SrCr2(P2O7)2 (P-1) by r2SCAN+U and HSE06 => highest polar LO phonon frequency 1282 cm-1
kesterite-type Cu2ZnSnS4 by r2SCAN => static dielectric constant 11.8
Sr11Ir4O24 (I4_1/a), at T = 300 K by r2SCAN => lattice thermal conductivity along the a axis within a single 100 nm grain 0.94 W/(m·K), phonon thermal conductivity in the b direction inside one 100 nm grain 0.94 W/(m·K), lattice thermal conductivity along the c axis within a single 100 nm grain 0.85 W/(m·K)
AuSiAs (C2), at 300 K by r2SCAN => frequency ω at which the normalized cumulative κ_L of 100 nm grains reaches 50% 62 cm-1, frequency ω at which the normalized cumulative κ_L of 100 nm grains reaches 90% 104 cm-1
K4SiO4 (P21/c) by r2SCAN => electron Fröhlich coupling constant 3.49, electron polaron stabilization energy 153 meV, effective mass of the electron polaron 1.1 mₑ, Fröhlich polaron coupling constant for holes 21.6, mean LO phonon frequency ω_LO 42 meV
ZrSe2S (P2_1/m) by r2SCAN and r2SCAN+rVV10 => static dielectric constant 13.0
Ru2Ge3 (Pbcn), electrons by r2SCAN with spin–orbit coupling (remark: The undoped crystal's own electrons and holes change the coefficient by 10 μV/K or more up to 10¹⁹ per cm³ at 600 K and up to 10²⁰ at 900 K, and the second set's often at heavier doping and lower temperature too. Those values, of which some even have their sign reversed, hang on the gap, and on giving electrons and holes the same relaxation time. In the DFT code and without spin-orbit coupling, HSE06 gives these bands a gap of 0.87 eV) => Seebeck coefficient at 900 K and a carrier concentration of 1e+18 cm⁻³ 210 μV K⁻¹, Seebeck coefficient at 900 K and a carrier concentration of 1e+19 cm⁻³ -45 μV K⁻¹, Seebeck coefficient at 900 K and a carrier concentration of 1e+20 cm⁻³ -348 μV K⁻¹, Seebeck coefficient at 900 K and a carrier concentration of 1e+21 cm⁻³ -174 μV K⁻¹
Ga2GeTe (I-42d), electrons by r2SCAN with spin–orbit coupling (remark: The undoped crystal's own electrons and holes change the coefficient by 10 μV/K or more up to 10¹⁸ per cm³ at 900 K, and the second set's often at heavier doping and lower temperature too. Those values hang on the gap, and on giving electrons and holes the same relaxation time. r2SCAN usually makes a gap too narrow. HSE06 gives these bands a gap of 1.00 eV) => peak thermoelectric power factor per relaxation time at 300 K for a thermopower magnitude of 100 μV/K or more 14 ×10¹⁰ W/(m K² s), peak thermoelectric power factor per relaxation time at 600 K for a thermopower magnitude of 100 μV/K or more 46 ×10¹⁰ W/(m K² s)
Sr4MgRe2O12 (R-3m) by r2SCAN => formation energy from the elements -2.66 eV atom⁻¹
Ba4Ta2O9 (P6_3/m) by r2SCAN => pressure coefficient of the highest-frequency mode 7.3 cm-1/GPa, γ_i of the highest-frequency mode 0.74, minimum phonon Gruneisen parameter with a low-frequency cutoff of 50 cm-1 -1.8, B_0 81 GPa
ScGa(BO3)2 (R-3), at T = 600 K by r2SCAN => cubic force at classical thermal amplitudes (% of harmonic) 18, percentage contribution of four-phonon processes to the scattering of heat-carrying phonons 7, percent of lattice heat conduction due to interband phonon tunneling 9
Cs3BP2 (C2/c) by r2SCAN+rVV10 => average Cs vibrational frequency ω_av 55 cm-1, average B vibrational frequency ω_av 565 cm-1, average P vibrational frequency ω_av 206 cm-1